First-principles data

## the reactant complex of the gas-phase protolysis Hf(N(CH3)2)3Cp + N2H4 → Hf(N(CH3)2)2(NH2NH)Cp + HN(CH3)2, singlet
ωB97X-D3(BJ) results
d(Hf–N) for the bond broken by the reaction: 2.09 angstrom
Mayer bond order of the reaction's scissile Hf–N bond: 0.93
d(H–N) for the bond broken by the reaction: 1.02 angstrom
Mayer bond order of the reaction's scissile H–N bond: 0.98
r_Hf–N (bond formed during the reaction): 2.52 angstrom
MBO(Hf–N) for the bond formed during the reaction: 0.36